Computed values

Crystal & Case & Functional & Remark & Result \\
\hline
adsorbed Ta(CH₃)(NH)Cl on ε-TaN(101̄1) (N termination) & - & rev-vdW-DF2 & this method missed its lab check; some starts fell apart, so it may be short-lived & formation energy (against Ta(s), CH4(g), HCl(g), NH3(g) and H2(g)) -3.85 eV \\
SiOC(CH₃)(CHC(CH₃)(O)) adsorbed on the Ir(100) surface & - & optB88-vdW//rev-vdW-DF2 & the same calculation in rev-vdW-DF2 missed its lab check & formation energy (against CH4(g), H2O(g), SiH4(g) and H2(g)) 1.47 eV \\
CH2OH adsorbed on Rh(211) precovered with 1.7 (Cp) per nm² & 1.78 nm² cell & rev-vdW-DF2 & this method missed its lab check on clean surfaces; the search may have missed a lower arrangement of the layer & formation energy (against CH4(g), H2O(g) and H2(g)) 0.66 eV \\
Cu(CH3C(O)CHC(CH2)O)(acac) adsorbed on Al/Cu-terminated θ-CuAl2(101) & acac: acetylacetonate & rev-vdW-DF2 & this method missed its lab check; some starts fell apart, so it may be short-lived & formation energy (against Cu(s), CH4(g), H2O(g) and H2(g)) 7.87 eV \\
Hf(CpH)(NH2) adsorbed on Hf/N-terminated HfN(100) & - & rev-vdW-DF2 & this method missed its lab check & formation energy (against Hf(s), CH4(g), NH3(g) and H2(g)) 3.31 eV \\
Si-site Zn near the a-SiO₂/a-InGaZnO₄ interface & 2.1 Å into the amorphous SiO2 from interface 2, at a site bonded to 4 O, Fermi level at the VBM of amorphous InGaZnO4, against hcp Zn and Si & r²SCAN & one site in one model; includes a wider rearrangement of the stack; not converged with the cell's size; not checked against measurements & formation energy (charge +1) 9.04 eV; formation energy (charge 0) 7.47 eV; formation energy (charge -1) 8.28 eV; formation energy (charge -2) 9.35 eV \\
H interstitial near the Si₃N₄–Si(111) interface & d = 0.6 Å from interface 1 into the a-Si₃N₄, q = +1: bonded to 1 N, q = -1: bonded to 1 Si, Fermi level at the valence-band maximum of Si, relative to H₂ molecules & r²SCAN & one site in one model; its rebonding leaves an atom further out short of a bond; not checked against measurements & formation energy (charge 0) 1.46 eV \\
interstitial O near the SiO₂/GaN interfaces on both polar faces & 0.2 Å into the GaN from interface 1, the Ga face, (0001), of GaN against SiO2, bonded to 4 Ga at charge +2, bonded to 3 Ga at charge -2, Fermi level at the VBM of GaN, against O2 molecules & r²SCAN & one site in one model; includes a wider rearrangement of the stack; the defect moves or rebonds away from this site; its depth differs with its charge; not checked against measurements & formation energy (charge +2) -1.21 eV; formation energy (charge +1) -0.76 eV \\
adsorbed H atom on the Si-terminated NiSi₂(111) surface precovered with 7.8 Cl atoms/nm² & lateral cell area: 1.15 nm² & rev-vdW-DF2 & this method missed its lab check on clean surfaces & formation energy (against H2(g)) 0.14 eV; change in adsorption energy from the clean surface (positive if weaker) 0.42 eV \\
As-site O near the Al₂O₃/In₀.₅Ga₀.₅As(001) interface with arsenic-terminated In₀.₅Ga₀.₅As & 9.4 Å into the In0.5Ga0.5As from interface 2, the lower As-terminated (001) face of In0.5Ga0.5As against Al2O3, at a site bonded to 2 Ga + 2 In, Fermi level at the VBM of In0.5Ga0.5As, against O2 molecules and grey As & HISS & one site in one model; not checked against measurements & formation energy (charge +1) -1.02 eV; formation energy (charge 0) 0.04 eV; formation energy (charge -1) 0.84 eV \\
vacant O site near the boundary between non-crystalline HfO₂ and non-crystalline Al₂O₃ & at a depth of 3.0 Å in amorphous Al₂O₃ from interface 1, 3-fold coordinated by Al, E_F = E_VBM of a-HfO₂, relative to molecular O₂ & r²SCAN & one site in one model; not checked against measurements & formation energy (charge 0) 6.58 eV \\
Ga vacancy (V_Ga) near the heterojunction of pseudomorphic Al₀.₅Ga₀.₅N with GaN(0001) & depth 1.0 Å in GaN, interface 1, Ga-polar (0001) surface of GaN facing Al₀.₅Ga₀.₅N, 4 N first neighbours, Fermi level at GaN VBM, relative to α-Ga & r²SCAN & one site in one model; the defect moves or rebonds away from this site; includes a wider rearrangement of the stack; not checked against measurements & formation energy (charge +3) 7.21 eV \\
Al(CH3CH(CH2)CH3)(Me-amd) adsorbed on Al-terminated Ni2Al3(10-11) & Me-amd: N,N'-dimethylacetamidinate & r²SCAN+rVV10//rev-vdW-DF2 & the same calculation in rev-vdW-DF2 missed its lab check & formation energy (against Al(s), CH4(g), NH3(g) and H2(g)) 4.33 eV \\
F at an interstitial site in amorphous In-Ga-Zn oxide (In:Ga:Zn = 3:1:1 at. ratio) & site where it relaxes to a fluoride ion in the -1 charge state, F coordinated to two In (2.20, 2.25 Å) and one Zn (2.26 Å), Fermi level at the CBM, referenced to ½F₂ & r²SCAN & a learned potential made the glass; not checked against measurements; one site in one model & formation energy (charge -1) -2.74 eV \\
C₂H₅ on EtCp-precovered Mo(110) (2.3 EtCp/nm²) & lateral cell area: 1.75 nm² & rev-vdW-DF2 & this method missed its lab check on clean surfaces & formation energy (against CH4(g) and H2(g)) 0.90 eV \\
Si(CH₃)(N(CH₃)₂) adsorbed on the W(110) surface & - & rev-vdW-DF2 & this method missed its lab check & formation energy (against CH4(g), SiH4(g), NH3(g) and H2(g)) -0.53 eV \\